Mg<sub>2</sub>Rh<sub>3</sub>Si (Cmmm, no. 65) by r2SCAN => Im ε<sub>inter</sub> at ħω = 0.5 eV 27, Im ε<sub>inter</sub> at ħω = 0.75 eV 29, Im ε<sub>inter</sub> at ħω = 1 eV 27, Im ε<sub>inter</sub> at ħω = 1.25 eV 24, Im ε<sub>inter</sub> at ħω = 1.5 eV 23, Im ε<sub>inter</sub> at ħω = 2 eV 17
FeNi<sub>9</sub>Al<sub>2</sub> (P4/mmm, no. 123) by r2SCAN => ΔH<sub>f</sub> -0.33 eV per atom
YZr<sub>2</sub>Sn (Cmcm, no. 63) by r2SCAN => Im ε<sub>inter</sub> at ħω = 0.5 eV 49, Im ε<sub>inter</sub> at ħω = 0.75 eV 45, Im ε<sub>inter</sub> at ħω = 1 eV 32, Im ε<sub>inter</sub> at ħω = 1.25 eV 32, Im ε<sub>inter</sub> at ħω = 1.5 eV 26, Im ε<sub>inter</sub> at ħω = 2 eV 20
Ni6GaSe2 (I4mm) by r2SCAN => resistivity × MFP, worst axis 41.9 ×10⁻¹⁶ Ω m², spin polarisation of the current 12 %
K<sub>2</sub>Sr<sub>2</sub>UO<sub>6</sub> (C2/m, no. 12) by HSE06 => computed smallest valence-to-conduction band separation at the same k-point 4.28 eV, computed band-gap energy (incl. SOC) 3.92 eV, computed spin-orbit-corrected direct band-gap energy 3.92 eV
LaUZn2Sb2O2 (P4mm) by r2SCAN => volume per atom 20.8 A^3/atom
perovskite potassium copper trifluoride (I4/mcm, no. 140) by r2SCAN => electron mass m* in the basal (ab) plane 9.0 m_e, m<sub>e</sub>* along c 1.4 m_e
YSc<sub>2</sub>In (I-4m2, no. 119) by r2SCAN => Im ε<sub>inter</sub> at ħω = 0.5 eV 61, Im ε<sub>inter</sub> at ħω = 0.75 eV 41, Im ε<sub>inter</sub> at ħω = 1 eV 30, Im ε<sub>inter</sub> at ħω = 1.25 eV 26, Im ε<sub>inter</sub> at ħω = 1.5 eV 24, Im ε<sub>inter</sub> at ħω = 2 eV 18
BaP (Pbca, no. 61) by r2SCAN+rVV10 => ratio of bulk to shear moduli (K/G) 2.57, speed of sound (longitudinal) 3.69 km/s, transverse sound velocity 1.87 km/s, Debye sound velocity v<sub>D</sub> 2.10 km/s, Debye temperature (Θ<sub>D</sub>) 196 K, minimum lattice thermal conductivity 0.41 W/(m K)
Sc<sub>3</sub>Ru<sub>3</sub>BP<sub>2</sub> (P-62m, no. 189) by r2SCAN => unscreened Drude plasma frequency ħω_p 2.65 eV, minimum Drude plasma frequency over polarization directions 1.08 eV, energy of the lowest-lying plasmon 21.03 eV, solar absorptance of an opaque sample 46 %, light transmittance τ<sub>v</sub> of a 10 nm layer 18 %, hyperbolic bandwidth 0.15 eV
MoRu<sub>2</sub> (P6<sub>3</sub>/mmc, no. 194) by r2SCAN => density of states at the Fermi level 1.11 per eV per atom
Hg2In2ZrCl6 (C2/m) by r2SCAN+rVV10 => energy above hull (E<sub>hull</sub>) 69 meV per atom, cohesive energy per atom 3.19 eV per atom, ρ<sub>calc</sub> 4.86 g/cm³, heat of formation with spin-orbit effects included -1.302 eV per atom
RbScGa<sub>2</sub>Cl<sub>6</sub> (R3, no. 146) by r2SCAN+rVV10 => E(VB) − E(VB−1) 0.74 eV
strontium magnesium molybdate (C2/m, no. 12) by r2SCAN => electric field gradient (EFG) V<sub>zz</sub> at strontium nuclei -2.11 ×10²¹ V/m², EFG asymmetry parameter η at the Sr site 0.51, magnitude of C<sub>Q</sub>(Sr) 15.6 MHz, highest nuclear quadrupole resonance frequency of strontium 2.54 MHz, electric field gradient (EFG) V<sub>zz</sub> at magnesium nuclei 0.107 ×10²¹ V/m², EFG asymmetry parameter η at the Mg site 0.59
WFe5 (P4/mmm) by r2SCAN => total DOS at the Fermi energy calculated with SOC 0.66 per eV per atom, atomization energy per atom with SOC 5.03 eV per atom
BaSn2O3 (Cmcm) by r2SCAN => bulk elastic modulus 45 GPa
BaCeI2Br2 (C2/c) by r2SCAN+U => electric field gradient (EFG) V<sub>zz</sub> at barium nuclei 3.63 ×10²¹ V/m², EFG asymmetry parameter η at the Ba site 0.93, magnitude of C<sub>Q</sub>(Ba) 20.7 MHz, highest nuclear quadrupole resonance frequency of barium 11.8 MHz, electric field gradient (EFG) V<sub>zz</sub> at iodine nuclei 9.00 ×10²¹ V/m², EFG asymmetry parameter η at the I site 0.28
KMnAs (P4/nmm) by r2SCAN+rVV10 => electron band mass 1.40 m_e
Mn<sub>3</sub>AlTe<sub>6</sub> (Pm, no. 6) by HSE06 => computed single-spin-channel band gap 1.52 eV
TiIn (Pnma, no. 62) by r2SCAN => resistivity × MFP, worst axis 27.1 ×10⁻¹⁶ Ω m²
Na<sub>3</sub>Ag<sub>3</sub>MnCl<sub>8</sub> (R-3m, no. 166) by HSE06 => computed band gap 4.28 eV
Pu<sub>2</sub>HCl<sub>8</sub> (P-1, no. 2) by HSE06 => computed smallest valence-to-conduction band separation at the same k-point 0.34 eV
SrTb2O4 (Pnma) by r2SCAN => per-atom electron population of the occupied Tb(5d) states 1.3, VBM-referenced center of mass of the occupied Tb 5d partial DOS -2.01 eV, per-atom electron population of the occupied O(2p) states 5.0, VBM-referenced center of mass of the occupied O 2p partial DOS -1.39 eV
Y<sub>2</sub>Ni<sub>3</sub>Cu (P6<sub>3</sub>/mmc, no. 194) by r2SCAN => bulk elastic modulus 118 GPa
Ba4Ta2WO12 (R3m) by r2SCAN shifted to the HSE06 gap => refractive index in the long-wavelength limit 2.09, ε<sub>inf</sub> 4.37, refractive index at 589 nm 2.14, optical anisotropy Δn in the long-wavelength limit 0.087, birefringence (λ = 589 nm) 0.094, constringence 31
CaBr<sub>2</sub>·2H<sub>2</sub>O (C2/m, no. 12) by r2SCAN+rVV10 => energy above hull (E<sub>hull</sub>) 11 meV per atom, cohesive energy per atom 3.75 eV per atom, ρ<sub>calc</sub> 2.66 g/cm³
Cu<sub>2</sub>Au<sub>3</sub>Al<sub>2</sub> (C2/m, no. 12) by r2SCAN => nearest-neighbour bond length d(Cu–Al) 2.57 Å, nearest-neighbour bond length d(Au–Al) 2.61 Å
AgPS<sub>4</sub> (P-1, no. 2) by r2SCAN+rVV10 => ρ<sub>calc</sub> 2.90 g/cm³
Ca<sub>2</sub>Cu<sub>2</sub>Ag (P4/mbm, no. 127) by r2SCAN => hyperbolic bandwidth 0.00 eV, interband ε<sub>2</sub> averaged over 800–2500 nm 35
C<sub>13</sub>H<sub>9</sub>N<sub>3</sub>O<sub>6</sub>S<sub>4</sub> (P-1, no. 2) by r2SCAN+rVV10 => ΔH<sub>f</sub> 0.01 eV per atom
Rb<sub>2</sub>NaInAs<sub>2</sub> (Ibam, no. 72) by r2SCAN+rVV10 => ΔH<sub>f</sub> -0.66 eV per atom
Pt<sub>12</sub>GaSn<sub>3</sub> (P4/mmm, no. 123) by r2SCAN => interband ε<sub>2</sub> averaged over 800–2500 nm 22